With r2SCAN, we obtain for a (013)-oriented surface of Ni2 W1 [No. 71] (non-spin-polarized) a vacuum work function of 5.03 eV.
Calculations on F1 La4 N3 [No. 221] with r2SCAN yield a bulk modulus K of 123 GPa.
Calculations on C1 F3 N2 O3 S2 Se2 [No. 14] with the Bethe-Salpeter equation for an X-ray absorption spectrum (on r2SCAN's bands) (remark: at one of N's 2 sites) yield a BSE-calculated cross-section σ at the first peak of the nitrogen K-edge NEXAFS spectrum of 3.78 Mb.
With r2SCAN, we obtain for Ca10 O24 P6 S1 [No. 147] a computed direct gap E_g^dir of 4.36 eV.
Calculations on C3 Hf4 N1 [No. 166] with r2SCAN yield an enthalpy of formation of -1.36 eV per atom.
Calculations on monoclinic dilithium carbonate (temperature: 300) with HSE06 yield a κ_L,c (300 K, BTE, HSE06) of 4.39 W/m·K. In experiments on it, the thermal conductivity is 1.463 W/(m K) (solid).
With HSE06, we obtain for SrMg3GeN4 [I41/a] a computed direct gap E_g^dir of 3.58 eV, a bandgap calculated with spin–orbit coupling (SOC) of 3.46 eV, a mass density of 4.10 g/cc and a formation energy with respect to competing phases of -55 meV atom⁻¹.
With Boltzmann equation in r2SCAN+rVV10, we obtain for Bi2 Ca2 Se5 [No. 164] an off-diagonal share of the lattice thermal conductivity at room temperature from r2SCAN Boltzmann transport of 6.50 %, a κ_L anisotropy (max/min) at room temperature from the r²SCAN phonon BTE of 3.89, a κ_lat along the lowest-conductivity axis (T = 300 K, r2SCAN+rVV10) of 0.82 W/m·K, a mean relative phonon linewidth at room temperature (dispersion-corrected r2SCAN) of 1.9 % and a direction-averaged lattice contribution to the thermal conductivity at room temperature from Boltzmann transport theory at the r2SCAN level of 2.40 W/m·K.
Calculations on Sc4Se3S [Pm-3m] with r2SCAN yield a shear modulus of elasticity of 48 GPa and an elastic modulus (E) of 124 GPa.
Calculations on Cu1 Hf2 Pd3 [No. 99] with r2SCAN yield a r2SCAN resistivity of a square wire of width 8 nm at room temperature of 22.8 μΩ·cm.
Calculations on ordered AgGaTe₀.₅S₁.₅ [No. 5] with r2SCAN yield a magnetic moment of 0.00 μB per atom.
Calculations on a (100)-oriented surface of sulvanite-type copper tantalum sulfide with r2SCAN (remark: may be polar) yield an E_surf of 0.71 J/m^2.
Calculations on Ca3 Pt7 Si4 [No. 12] with r2SCAN, from the optical spectrum yield a ħω_p (Drude) of 2.95 eV.
Calculations on Al4 O8 Si1 [No. 12] with harmonic phonons in HSE06 (as a correction to r2SCAN's) yield a mean phonon wavenumber at the HSE06 level of 517 cm⁻¹, a ZPE (HSE06) of 96.1 meV atom⁻¹, a wavenumber of the softest cell-doubling phonon with the HSE06 hybrid functional (negative when imaginary) of 109 cm⁻¹, a highest HSE06 phonon frequency of 1000 cm⁻¹, a one-dimensional root-mean-square displacement of oxygen at 0 K (HSE06) of 0.0491 Å and a ⟨F⟩_O (HSE06) of 329 N/m.
With a thermal average over PBEsol's bands (fitted to HSE06's, with spin-orbit coupling), we obtain for O1 S3 Zn4 [No. 215] a m*_h,cond (HSE06 bands) of 1.092 mₑ.
With r2SCAN, we obtain for a (100)-oriented surface of As2 Bi1 Ho1 O8 [No. 119] (remark: 4f levels left out) an ionisation energy of 7.40 eV.
Calculations on Mn2 O5 V1 [No. 15] with HSE06 (remark: without scattering by spins) yield a BTE-calculated a-axis lattice thermal conductivity κ_L at room temperature at the HSE06 level of 3.38 W/m·K, a phononic thermal conductivity κ_ph parallel to the crystallographic b axis at room temperature from the BTE at the HSE06 level of 2.27 W/m·K, a κ_L,c (300 K, BTE, HSE06) of 2.37 W/m·K, an average isotopically pure lattice thermal conductivity at room temperature (BTE, HSE06) of 2.55 W/m·K and a lattice thermal conductivity along the most conductive direction at room temperature from the Boltzmann transport equation with HSE06 of 3.38 W/m·K.
Calculations on Ca1 Se2 Zn1 [No. 31] with HSE06 yield a computed direct gap E_g^dir of 2.56 eV and a bandgap calculated with spin–orbit coupling (SOC) of 2.50 eV.
Calculations on O19 Os6 Pb4 [No. 197] with r2SCAN, from the optical spectrum yield a ħω_p (Drude) of 0.49 eV.
Calculations on CaO3 [Aea2] with r2SCAN+U+rVV10 yield an a-axis lattice thermal conductivity κ_lat at room temperature (r2SCAN+U, phonon BTE) of 3.31 W/m·K, a κ_lat,b (300 K, BTE, r²SCAN+U) of 3.26 W/m·K, a κ_ph ∥ c (300 K, BTE, r2SCAN with Hubbard U) of 2.80 W/m·K, a relative weight of four-phonon processes in the scattering of heat-conducting phonons at room temperature (r2SCAN+U Boltzmann transport) of 36.6 %, a mean free path at which the normalized cumulative κ_ph reaches 0.5 at room temperature in r²SCAN+U BTE calculations of 7.3 nm and an orientation-averaged κ_ph at room temperature with all elements monoisotopic (Boltzmann transport, r2SCAN with a Hubbard U correction) of 3.13 W/m·K.
With r2SCAN, we obtain for Ca1 Ni1 Si2 [No. 63] a mass density of 3.86 g/cc, an energy of cohesion of 4.63 eV per atom and a density of states at the Fermi level of 0.392 per eV per atom.
With r2SCAN, we obtain for B1 Te3 Y4 [No. 65] a shear modulus of elasticity of 41 GPa and an elastic modulus (E) of 103 GPa.
Calculations on Ag2 Mn1 O4 Zn1 [No. 13] with HSE06 yield an IR intensity of the strongest mode (HSE06) of 1262 km/mol per formula unit, a total IR intensity per unit volume (HSE06) of 54.84 km/mol per Å³, a fraction of the total IR intensity in the strongest line (HSE06) of 24 % and a highest Γ-point phonon frequency without LO–TO splitting (HSE06) of 667 cm⁻¹.
Calculations on Hf3 N1 Sn1 [No. 63] with PBEsol yield a computed electronic band gap of 0.00 eV.